Calculated properties

| formula | system | theory | remark | core-level W 4f7/2 binding energy (from the Fermi level, calibrated to one measured line) [eV] | core-level W 4f7/2 binding-energy shift (relative to the substrate's own line) [eV] | initial-state part of the W 4f7/2 shift (relative to the substrate's own line) [eV] | final-state (screening) part of the W 4f7/2 shift (relative to the substrate's own line) [eV] |
|---|---|---|---|---|---|---|---|
| bare W(110) | surface W atom (bonded to 10 W, and to O and C of the adsorbate; 0.1 Å above the adsorbate-free surface's top heavy atom; one of 4 alike) beside reacted W(CO)6 (split into C5O5W (on W) and CO (on W)), coverage 0.88 per nm² | r2SCAN ΔSCF on r2SCAN+rVV10 geometries | its lab check passed, but had no case like this; other products may be lower | 31.34 | -0.05 | 0.09 | -0.14 |